crystal & symmetry & system & theory & remark & result \\
\hline
LiNbO3 & R3c & LiNbO3-type structure, in tension along [10-10], other stresses relaxed & DFT-r2SCAN & - & volume change (at 1% tensile strain) 0.5 %; volume change (at 2.5% tensile strain) 1.4 %; volume change (at 5% tensile strain) 3.0 %; volume change (at 7.5% tensile strain) 4.7 %; volume change (at 8.8% tensile strain) 5.7 %; volume change (at 10% tensile strain) 7.1 % \\
H$_3$O⁺-mediated Si–N bond hydrolysis in Si(CH$_3$)$_3$–NHSiH$_3$ (SiCN cluster model) in aqueous solution & - & 3 added explicit waters, c(etchant) = 1 mol/L, along the associative path & ωB97M-V/SMD//B3LYP-D4 & this method missed its lab check & Gibbs energy of the reactant complex relative to the separated reactants (25 °C) 5.8 kJ/mol; Gibbs energy of the first transition state relative to the separated reactants (Si-O forms, 25 °C) 32.5 kJ/mol; Gibbs energy of the intermediate relative to the separated reactants (adduct, 25 °C) 28.1 kJ/mol; Gibbs energy of the product complex relative to the separated reactants (25 °C) -29.0 kJ/mol \\
gas-phase fragmentation [Zn(OH)]⁻ → [OH]⁻ + Zn & - & - & ωB97M-V//ωB97X-D3(BJ) & not checked against measurements & dissociation energy at 0 K 1.60 eV \\
hydrogenated amorphous silicon carbon nitride (SiCN:H) with 39 at.% H (model composition Si$_{36}$N$_{22}$C$_{28}$H$_{54}$) & - & reaction Si-N + HCl → Si-Cl + H-N of one molecule with one Si-N bond, at one 1.79 Å bond picked for a low product and as typical, with the attacked Si bonded to 4 N, and the leaving N to 3 Si at angles of 112° and 127° to the bond & r2SCAN+rVV10 & the glass is a bond-switching model; the highest of 3 saddles; a higher saddle may lie on the way & calculated gap of the cell at Γ (at the transition state) 3.87 eV \\
polar o-Hf$_{0.5}$Zr$_{0.5}$O$_2$ with 6.25% of the cations replaced by Ce & - & (111) film, 0% biaxial strain, Hf$_{15}$Zr$_{15}$Ce$_2$O$_{64}$ SQS cell, homogeneous polarization switching with polar and spacer layers interchanged & DFT (LDA) & not checked against measurements & switching barrier 42.7 meV per formula unit; energy of the reversed state relative to the start, with the dopants left in place -0.3 meV per formula unit; spontaneous polarization (half the charge switched along c) 53.4 μC/cm² \\
the gas-phase dissociation EtNH2⁺ → CH3CHNH2 + H⁺ & - & parent molecule: ethylamine & ωB97M-V//ωB97X-D3(BJ) & not checked against measurements & dissociation energy at 0 K 8.57 eV \\
HfCl$_4$ adsorbed on an amorphous Si$_3$N$_4$ surface carrying 4.3 NH$_2$ and 4.3 NH groups per nm² & - & molecular adsorption, coverage 0.86 nm⁻² & r2SCAN+rVV10 & one small patch, and a learned potential made the glass; the surface is metastable, as it has a lower form & deformation energy of the surface 0.84 eV; deformation energy of the adsorbate 2.30 eV; interaction energy of the deformed adsorbate and surface -5.21 eV; nonlocal dispersion term of the adsorption energy -0.55 eV; zero-point energy change on adsorption 0.02 eV; highest harmonic wavenumber of the adsorbate 360 cm-1 \\
Cu3Au & Pm-3m & slip by 1/2[1-10] on (111), between atomic planes 2.09 Å apart, under 3% compressive strain along the plane's normal, counting the work against that constant stress & DFT-r2SCAN & not checked against measurements & unstable stacking fault energy (also relaxed sideways) 376 mJ/m²; fraction of the slip at the energy's maximum (also relaxed sideways) 0.73 \\